{"formula": "MnGa2", "sg": "P4/mmm", "xc": "WC", "density of states within about 0.2 eV of the Fermi energy [states/eV per atom]": 0.461, "avg. Fermi velocity v_F [10⁵ m/s]": 4.254, "spin polarization ratio near the Fermi energy [%]": -5.90, "largest on-site spin moment [μB]": 1.646}
{"formula": "Ru₂Ir₃Cr", "sg": "Amm2", "xc": "r²SCAN", "volume [Å³ per atom]": 13.6}
{"formula": "IrTaNb₂O₈", "sg": "Imm2", "xc": "r²SCAN", "density of states within about 0.4 eV of the Fermi energy [states/eV per atom]": 0.329}
{"formula": "SrRu2O6", "sg": "P63/mcm", "xc": "SCAN", "ΔE_f [eV per atom]": -1.64}
{"formula": "InFe₂Zr", "sg": "P4/mmm", "xc": "DFT-LDA", "ΔE_f [eV per atom]": -0.11}
{"formula": "AlGa₄P₅", "sg": "R3m", "xc": "DFT-LDA", "electron effective mass m* [mₑ]": 0.34}
{"formula": "dipotassium ditelluride (KTe)", "sg": "Pbam", "xc": "GGA-PBEsol", "calculated band-gap energy [eV]": 0.70}
{"formula": "GaScY₂O₆", "sg": "R3̄", "xc": "SevenNet-l3i5+D3(BJ) (machine-learned potential)", "incompressibility [GPa]": 136}
{"formula": "Cs2RbNbOF5", "sg": "I4mm", "xc": "SevenNet-0 (machine-learned potential)", "volume [Å³ per atom]": 21.7}
{"formula": "Bi₂CuAgO₂S₂", "sg": "P4̄m2", "xc": "rev-vdW-DF2", "hole effective mass (harmonic mean over directions) [mₑ]": 0.555, "median optical excitation energy [eV]": 3.936}
{"formula": "Zr4N2O5", "sg": "I4cm", "case": "-2% biaxial strain in the (110) plane", "xc": "r²SCAN+rVV10", "volume [Å³ per atom]": 11.6}
{"formula": "CoMoIrRh", "sg": "Pmmm", "xc": "PET-OMat-S (machine-learned potential)", "volume [Å³ per atom]": 13.6}